Calculated properties

Task: estimate the PBE result for tetragonal ordered Al0.5Ga0.5Sb in No. 115.
Answer: density 4.687 g/cm³, mean distance to the nearest neighbour 2.695 Å, lattice constant a 4.404 Å, lattice constant c 6.215 Å and mean distance from Al to its 4 nearest neighbours 2.695 Å

Q: What does r2SCAN give for trigonal ordered CsTaSe1.5S1.5 in No. 156 (2 + 2 superlattice)?
A: The density is 5.263 g/cm³, the mean distance to the nearest neighbour is 2.660 Å, the lattice constant a is 7.569 Å, the lattice constant c is 12.22 Å, the mean distance from S to its 2 nearest neighbours is 2.489 Å and the mean distance from Se to its 2 nearest neighbours is 2.617 Å.

Q: What does PBE+D3(BJ) give for CuInI4 in P3m1?
A: The density is 6.021 g/cm³, the mean distance to the nearest neighbour is 2.933 Å, the lattice constant a is 4.090 Å, the lattice constant c is 13.06 Å and the mean distance from Cu to its 6 nearest neighbours is 2.807 Å.

Task: estimate the PBE result for hexagonal Co3Ag in No. 194.
Answer: density 9.328 g/cm³, mean distance to the nearest neighbour 2.503 Å, lattice constant a 5.281 Å, lattice constant c 4.197 Å and mean distance from Ag to its 12 nearest neighbours 2.650 Å

Q: What does PBE+D3(BJ) give for trigonal ordered In0.5Al0.25Ga0.25S0.25Se0.75 in No. 156 (1 + 1 superlattice)?
A: The density is 4.760 g/cm³, the mean distance to the nearest neighbour is 2.534 Å, the lattice constant a is 3.833 Å, the lattice constant c is 16.32 Å, the mean distance from Ga to its 4 nearest neighbours is 2.472 Å and the mean distance from Al to its 4 nearest neighbours is 2.523 Å.

Q: What does PBEsol give for trigonal HfCrCN in No. 156 (remark: not the ground state)?
A: The density is 10.07 g/cm³, the mean distance to the nearest neighbour is 2.137 Å, the lattice constant a is 3.027 Å, the lattice constant c is 5.331 Å and the mean distance from Hf to its 6 nearest neighbours is 2.265 Å.

Task: estimate the PBEsol result for orthorhombic ordered TaSi0.75Ge0.25 in No. 47.
Answer: density 11.67 g/cm³, mean distance to the nearest neighbour 2.580 Å, lattice constant a 3.538 Å, lattice constant b 4.679 Å, lattice constant c 7.571 Å and mean distance from Ta to its 12 nearest neighbours 2.845 Å

Q: What does PBEsol give for rhombohedral ordered LiTa0.5Nb0.5O3 in No. 146 (1 + 1 superlattice)?
A: The density is 6.062 g/cm³, the mean distance to the nearest neighbour is 1.931 Å, the lattice constant a is 5.138 Å, the lattice constant c is 13.79 Å, the mean distance from Nb to its 6 nearest neighbours is 1.992 Å and the mean distance from Ta to its 6 nearest neighbours is 1.994 Å.

Task: estimate the PBE result for monoclinic Ga2ScAlAs4 in No. 6 (1 + 1 superlattice).
Answer: density 4.209 g/cm³, mean distance to the nearest neighbour 2.512 Å, lattice constant a 7.208 Å, lattice constant b 4.114 Å, lattice constant c 7.223 Å and β of the conventional cell 109.7 °

Q: What does PBEsol give for monoclinic Pd2NiPtGe4 in No. 6 (1 + 1 superlattice)?
A: The density is 10.29 g/cm³, the mean distance to the nearest neighbour is 2.437 Å, the lattice constant a is 5.617 Å, the lattice constant b is 3.578 Å, the lattice constant c is 6.078 Å and the β of the conventional cell is 90.09 °.

Q: What does PBE give for YGaSc4N6 in P2/m (1 + 1 superlattice)?
A: The density is 4.944 g/cm³, the mean distance to the nearest neighbour is 2.239 Å, the lattice constant a is 5.578 Å, the lattice constant b is 3.215 Å, the lattice constant c is 7.915 Å and the β of the conventional cell is 91.09 °.

Q: What does rev-vdW-DF2 give for monoclinic ordered Sn0.5Ge0.5S0.25Se0.75 in No. 6 (4 + 4 superlattice)?
A: The density is 5.432 g/cm³, the mean distance to the nearest neighbour is 2.623 Å, the lattice constant a is 4.416 Å, the lattice constant b is 3.997 Å, the lattice constant c is 22.57 Å and the β of the conventional cell is 90.19 °.